Calculated properties

Formula	Symmetry	Case	Functional	Remark	Result
AgCoSc2	No. 123	pressure: 3 GPa	DFT-LDA	-	electronic density of states near the Fermi level (within about 0.2 eV) 0.780 states/eV per atom; average vF 3.774 10⁵ m/s; spin polarization near the Fermi level -1.03 %; largest on-site spin moment 0.300 Bohr magnetons
ZnNiIrSr	No. 160	-	MS2	-	electronic density of states near the Fermi level (within about 0.2 eV) 0.553 states/eV per atom; average vF 3.659 10⁵ m/s
Re2NbZr	No. 123	shear strain of +2.25% between the [100] and [001] directions	DFT (PBEsol)	-	electronic density of states near the Fermi level (within about 0.2 eV) 0.591 states/eV per atom; average vF 5.465 10⁵ m/s; total energy per atom referenced to zero strain 2.530 meV/atom; tangential stress 2.215 GPa
CsCl-type RhIn	Pm-3m	-3% biaxial strain in the (001) plane, other dimensions held	r2SCAN meta-GGA	-	electronic density of states near the Fermi level (within about 0.2 eV) 0.401 states/eV per atom; average vF 5.471 10⁵ m/s; total energy per atom referenced to zero strain 33.17 meV/atom; average in-plane normal stress (+ tensile, − compressive) -11.88 GPa
PbHgAg2S2Te2	No. 42	-	DFT-LDA	-	electronic density of states near the Fermi level (within about 0.2 eV) 0.337 states/eV per atom
Mn2V3TaTi4	No. 38	uniaxially strained by +2% along [100]	DFT (PBEsol)	-	electronic density of states near the Fermi level (within about 0.2 eV) 1.494 states/eV per atom
Zr2MgC	No. 166	-	r²SCAN+SOC	-	electronic density of states near the Fermi level (within about 0.2 eV) 0.416 states/eV per atom; average vF 3.721 10⁵ m/s
WVNbZr	No. 216	-	DFT-LDA	-	electronic density of states near the Fermi level (within about 0.2 eV) 1.453 states/eV per atom; average vF 4.362 10⁵ m/s
GaAl2P3	Immm	-	DFT (PBEsol)	-	electronic density of states near the Fermi level (within about 0.2 eV) 0.430 states/eV per atom
Ti4C3Si	Pmm2	-	HISS+SOC	-	electronic density of states near the Fermi level (within about 0.2 eV) 0.154 states/eV per atom
Sc2RuPd	P4/mmm	-	DFT (PBEsol)	doubtful	electronic density of states near the Fermi level (within about 0.2 eV) 0.307 states/eV per atom
titanium(I) fluoride	No. 166	+2% (0001) biaxial strain	LDA (VWN)	doubtful: the average over energy may be far from the value at the Fermi level itself, and can even change the other way	electronic density of states near the Fermi level (within about 0.2 eV) 0.411 states/eV per atom; average vF 1.196 10⁵ m/s
rock-salt ZrC	Fm-3m	-	DFT-LDA	-	electronic density of states near the Fermi level (within about 0.2 eV) 0.151 states/eV per atom; average vF 5.653 10⁵ m/s
Cd3SnSe2Te2	No. 160	lattice fixed to that of SnGe3Se2Te2	r²SCAN+rVV10	-	electronic density of states near the Fermi level (within about 0.2 eV) 0.149 states/eV per atom
TaPdGe	P-6m2	-	SCAN+rVV10	-	electronic density of states near the Fermi level (within about 0.2 eV) 0.652 states/eV per atom
AuCaSb	No. 186	-	DFT-LDA	-	electronic density of states near the Fermi level (within about 0.2 eV) 0.063 states/eV per atom
Hf2GaO	R3m	on the lattice of Ti2GaO	HISS	-	electronic density of states near the Fermi level (within about 0.2 eV) 0.406 states/eV per atom; average vF 4.158 10⁵ m/s
PdAu6	No. 123	-	SOGGA	-	electronic density of states near the Fermi level (within about 0.2 eV) 0.315 states/eV per atom
NbTiBa2O6	No. 225	-	DFT (PBEsol)	-	electronic density of states near the Fermi level (within about 0.2 eV) 0.208 states/eV per atom; Voigt–Reuss–Hill shear modulus 106.4 GPa; Young's modulus (Voigt–Reuss–Hill average) 266.8 GPa; C11 330.3 GPa; C12 106.0 GPa; C44 102.7 GPa
iron monosulfide	No. 129	[100] axis strained by +2%, remaining dimensions unchanged	HISS	-	electronic density of states near the Fermi level (within about 0.2 eV) 0.286 states/eV per atom; average vF 4.791 10⁵ m/s
HfGe	Cmcm	-	MS-B86bl	-	electronic density of states near the Fermi level (within about 0.2 eV) 0.301 states/eV per atom
Co7Ti	No. 225	lattice fixed to that of TiRh7	BLYP	doubtful	electronic density of states near the Fermi level (within about 0.2 eV) 1.353 states/eV per atom; spin polarization near the Fermi level -80.80 %; largest on-site spin moment 1.967 Bohr magnetons
L10 PtV	-	+3% (100) biaxial strain	DFT-LDA	-	electronic density of states near the Fermi level (within about 0.2 eV) 0.743 states/eV per atom; average vF 4.458 10⁵ m/s; total energy per atom referenced to zero strain 46.41 meV/atom; average in-plane normal stress (+ tensile, − compressive) 17.42 GPa
InNi2Ag	No. 194	lattice fixed to that of MgNi2In	OFR2	doubtful: the average over energy may be far from the value at the Fermi level itself, and can even change the other way	electronic density of states near the Fermi level (within about 0.2 eV) 0.645 states/eV per atom